compound & symmetry & system & functional & remark & change in relaxed work of separation per Mn atom (bulk-to-surface segregation energy, negative if embrittling) [eV] & relative change in relaxed work of separation with respect to the pure crystal [%] \\
\hline
Cu & Fm-3m & cleavage fracture on a (111) plane decorated with Mn_Cu substitutional defects, 18.09 Mn per nm² or 1 per primitive cell of the plane, neutral cell, cut between atomic planes 2.06 Å apart & RPBE on rescaled r2SCAN geometries & the same calculation in r2SCAN missed its lab check & 0.22 & 26.9 \\